Simulation summary

the cadmium mercury zinc selenide CdHg3Zn2Se6 (space group P3m1, No. 156) was studied in PBEsol+D3(BJ) (remark: doubtful: it includes the strain energy of another functional's geometry), where its formation enthalpy equals -0.32 eV atom⁻¹.
the calcium platinum telluride CaPtTe (space group I4_1md, No. 109) was studied in SCAN+rVV10, where its formation enthalpy equals -1.15 eV atom⁻¹.
Sn2GeSiO8 (space group C2/m, No. 12) was studied in r2SCAN meta-GGA, where its formation enthalpy equals -2.01 eV atom⁻¹.
Pb3Sn2S2Se3 (space group R3m, No. 160) was studied in DFT-LDA (remark: doubtful: it includes the strain energy of another functional's geometry), where its formation enthalpy equals -0.50 eV atom⁻¹.
Within DFT (PBEsol), the yttrium titanium indium nitride Y2TiInN (space group P4/mmm, No. 123) is found to have a formation enthalpy of -1.01 eV atom⁻¹.
Within DFT (PBEsol), KLi2Bi intermetallic (space group R-3m, No. 166) is found to have a formation enthalpy of -0.49 eV atom⁻¹.
CaPdAgZn (space group R3m) was studied in r²SCAN+SOC, where its formation enthalpy equals -0.42 eV atom⁻¹.
the calcium cadmium bromide CaCdBr2 (space group R-3m, No. 166) was studied in RPA@r²SCAN, where its formation enthalpy equals -1.62 eV atom⁻¹.
Zr2V2CN3 (space group Pm, No. 6) was studied in PET-MAD-S 1.6 (machine-learned potential), where its formation enthalpy equals -1.35 eV atom⁻¹.
Within DFT (PBEsol), Mg6AlIn (space group P4/mmm) is found to have a formation enthalpy of -0.05 eV atom⁻¹.
TiCrNiAl intermetallic (space group F-43m, No. 216) was studied in OFR2, where its formation enthalpy equals -0.22 eV atom⁻¹.
Within DFT (PBEsol), the silver manganese aluminum telluride AgMnAlTe3 (space group P1, No. 1) is found to have a formation enthalpy of -0.16 eV atom⁻¹.
CsRbAlInO4 (space group P2/m, No. 10) was studied in r²SCAN+D3(BJ), where its formation enthalpy equals -2.00 eV atom⁻¹.
W3MoN4 (space group P3m1) was studied in DFT (PBEsol), where its formation enthalpy equals -0.23 eV atom⁻¹.
Within r²SCAN+rVV10, Sn5SiP6 (space group Cm, No. 8) is found to have a formation enthalpy of 0.01 eV atom⁻¹.
the potassium gold telluride KAuTe (space group P6_3/mmc, No. 194) was studied in DFT-LDA, where its formation enthalpy equals -0.61 eV atom⁻¹.
Ga2AlP2As (space group I-4m2) was studied in r2SCAN meta-GGA, where its formation enthalpy equals -0.57 eV atom⁻¹.
Within PET-MAD-S 1.6 (machine-learned potential), CuPd2In3 (space group P4/mmm) is found to have a formation enthalpy of -0.35 eV atom⁻¹.
Within HSE06 hybrid DFT, the copper mercury aluminum sulfide CuHg2AlS4 (space group I-4, No. 82) (remark: doubtful: it includes the strain energy of another functional's geometry) is found to have a formation enthalpy of -0.61 eV atom⁻¹.
Within HSE06 hybrid DFT, the calcium scandium bismuth oxide Ca2ScBiO6 (space group R-3, No. 148) is found to have a formation enthalpy of -2.47 eV atom⁻¹.
NaBaAgSnS4 (space group I-4) was studied in SCAN (remark: doubtful: it includes the strain energy of another functional's geometry), where its formation enthalpy equals -1.17 eV atom⁻¹.
Within revTPSS, Ag2ZnGa (space group Cmmm) (remark: doubtful: it includes the strain energy of another functional's geometry) is found to have a formation enthalpy of -0.03 eV atom⁻¹.
Within DFT (PBEsol), Te3SeO12 (space group P2, No. 3) is found to have a formation enthalpy of -0.74 eV atom⁻¹.
TiNiPd2 intermetallic (space group P4/mmm, No. 123) was studied in PET-OMat-S (machine-learned potential), where its formation enthalpy equals -0.56 eV atom⁻¹.